We ran r2SCAN meta-GGA on tetragonal ordered KIn0.5Ga0.5O2 (space group I-4) and found that its distance to the next valence band is 0.25 eV.
We ran r2SCAN meta-GGA on orthorhombic ScTlSb2O8 (space group Cmmm) and found that its distance to the next valence band is 0.27 eV.
We ran r2SCAN+rVV10 on tetragonal Tl4InI5 (thallium indium iodide) (space group I4/m) and found that its distance to the next valence band is 0.57 eV.
When trigonal Sn2Cs3GeBr9 (space group P-3m1) is calculated with r2SCAN+rVV10, the distance to the next valence band is 2.74 eV.
When P4S3I2 (space group P-1) is calculated with r2SCAN+rVV10, the distance to the next valence band is 0.01 eV.
We ran r2SCAN meta-GGA on NaErO2 (space group R-3m) and found that its distance to the next valence band is 0.00 eV.
We ran r2SCAN meta-GGA on KLiSO4 (space group P63) and found that its distance to the next valence band is 0.00 eV.
We ran r2SCAN meta-GGA on triclinic LiH2C5O4 (space group P-1) and found that its distance to the next valence band is 0.17 eV.
We ran r2SCAN+rVV10 on C8H18N2NiP2S2 (space group P21/c) and found that its distance to the next valence band is 0.00 eV.
We ran r2SCAN+rVV10 on cubic K6SnI8 (potassium tin iodide) (space group Fm-3m) and found that its distance to the next valence band is 0.91 eV.
We ran r2SCAN meta-GGA on orthorhombic BaTe2O6 (space group Cmcm) and found that its distance to the next valence band is 0.03 eV.
We ran r2SCAN meta-GGA on LiTlPbF4 (space group P21/m) and found that its distance to the next valence band is 0.00 eV.
We ran r2SCAN meta-GGA on marcasite-type OsSb2 and found that its distance to the next valence band is 0.00 eV.
When MgTe6O13 (space group R-3) is calculated with r2SCAN meta-GGA, the distance to the next valence band is 0.00 eV.
We ran r2SCAN meta-GGA on hexagonal BaLi2SiO4 (space group P6_3cm) and found that its distance to the next valence band is 0.00 eV.
When tetragonal Ba-Ca-Sn compound BaCaSn (space group P4/nmm) is calculated with r2SCAN meta-GGA, the distance to the next valence band is 0.00 eV.